FeMnNi6 (Fm-3m, no. 225) / DFT-PBEsol / magnetic moment per atom 1.22 μB per atom
HfSTe (P6_3mc, no. 186) / PBE+D3(BJ) / elastic modulus C44 8.83 GPa / ν (Hill average) 0.310
BaHf4O12PbSr2 (I4/mmm, no. 139), at 15 GPa / DFT-PBE / a 5.740 Å / lattice constant c 16.24 Å / density ρ 8.847 g cm⁻³ / mean nearest-neighbour distance 2.189 Å / min. Hf–1NN distance 2.014 Å / distance from Hf to its farthest first-shell neighbor 2.047 Å
CdCl6Ge, sheet / PET-MAD-S 1.6 (machine-learned potential) / formation energy per atom -1.08 eV per atom
Cu2GaInO4 (P-3m1, no. 164) / DFT-PBE / CBM effective mass 0.46 m₀
BiFe2O6Sc (R3, no. 146) / DFT-PBE / a 5.416 Å / lattice constant c 14.08 Å / density ρ 6.429 g cm⁻³ / mean nearest-neighbour distance 2.016 Å
PbSSnTe (Pmm2, no. 25), +1.5% biaxial strain in the (001) plane / DFT-PBE / energy difference ΔE with respect to the unstrained lattice 3.240 meV per atom / direction-averaged in-plane stress σip (positive for tension) 1.074 GPa
Ga3Pb (Pm-3m, no. 221) / PW91 / calculated Eg 0.00 eV
ZrNb2MoN4 (Cm) / RPBE / D(E) averaged from about 0.2 eV below to about 0.2 eV above EF 0.302 states/eV per atom
AlBN2, sheet / PET-OMAD-S (machine-learned potential) / formation energy per atom -0.85 eV per atom
AlGaO3 (Cm, no. 8), -1% biaxial strain in the (010) plane / DFT-PBE / CBM effective mass 0.31 m₀
GeSn5N8 (Pm), +4.5% shear strain between [001] and [010] / DFT-PBE / energy difference ΔE with respect to the unstrained lattice 3.101 meV per atom / shear stress 1.353 GPa
MoW3S6Se2 (Cm) / PBE+D3(BJ) / atomic volume 18.0 Å3/atom
Co2Ta (Fd-3m, no. 227), +0.5% biaxial strain in the (111) plane / DFT-PBEsol / a 6.650 Å / density ρ 13.50 g cm⁻³ / mean nearest-neighbour distance 2.478 Å / min. Ta–1NN distance 2.744 Å / distance from Ta to its farthest first-shell neighbor 2.882 Å [experimental value: unstrained Co2Ta (C15, Fd-3m): a = 6.761 Å (298 K); unstrained Co2Ta (α, MgZn2 type, P63/mmc): density 12.73 g/cm³ (X-ray density, X-ray diffraction)]
ClNNi2 (P-4m2, no. 115) / DFT-PBEsol / minimum optical phonon frequency ω_min at the Γ point (imaginary modes negative) 146.2 cm⁻¹
tetragonal potassium hexabromostannate(IV), +1% uniaxial strain along [100] / DFT-PBE / atomic volume 35.7 Å3/atom
Ni3SO6 (R3) / DFT-PBEsol (remark: not the ground state; without LO-TO splitting) / highest optical phonon frequency at Γ 662 cm⁻¹
In2GaAs3 (P3m1) / MS2 (remark: doubtful: it includes the strain energy of another functional's geometry) / formation energy per atom -0.24 eV per atom
Au2CoSn (C2/m, no. 12), at 0.5 GPa / MACE-MPA-0 (machine-learned potential) / atomic volume 17.9 Å3/atom
barium ferroniobate (Ba2FeNbO6) (Amm2, no. 38), spins alternating (001) planes / DFT-PBEsol / magnetic moment per atom 0.00 μB per atom
PbSiTi2 (Pmn2_1, no. 31) / PET-OMat-S (machine-learned potential) / formation energy per atom -0.14 eV per atom
CuPt-ordered GaInSb2 (R3m, no. 160) / DFT-PBE (remark: without LO-TO splitting) / highest optical phonon frequency at Γ 199 cm⁻¹
half-Heusler AuBiCa / PBE+D3 (remark: without LO-TO splitting) / highest optical phonon frequency at Γ 172 cm⁻¹
SeTeW (P-6m2, no. 187) / rVV10 / calculated Eg 0.60 eV
nickel digermanide (NiGe2) (Cmce, no. 64) / revTPSS / D(E) averaged from about 0.4 eV below to about 0.4 eV above EF 0.373 states/eV per atom
MoN2Nb (P3m1, no. 156), +1.5% shear strain between [1-100] and [0001] / DFT (r2SCAN) / D(E) averaged from about 0.2 eV below to about 0.2 eV above EF 0.311 states/eV per atom / energy difference ΔE with respect to the unstrained lattice 1.734 meV per atom / shear stress 3.547 GPa
HgTe (P3221) / DFT-PBEsol / calculated Eg 0.32 eV [experimental value: HgTe (phase not stated): band gap 0.0 eV (zero-gap material)]
O6TiZr2 (P-3m1, no. 164) / rSCAN / formation energy per atom -3.53 eV per atom
Fe2Co3Ni3 (Pmc21), +5.4% shear strain between [001] and [010] / DFT-PBEsol / magnetic moment per atom 1.46 μB per atom
HfTiS4 (P2/m) / PBE+D3(BJ) / a 5.636 Å / unit-cell parameter b 3.492 Å / lattice constant c 6.038 Å / density ρ 4.955 g cm⁻³ / mean nearest-neighbour distance 2.449 Å / β angle of the conventional unit cell 90.04 deg
HfO6SnSr2 (Fm-3m, no. 225), at 6 GPa / optB88-vdW / calculated Eg 4.23 eV
Mo2S8VW (P3m1, no. 156) / PBE+D3(BJ) / formation energy per atom -0.99 eV per atom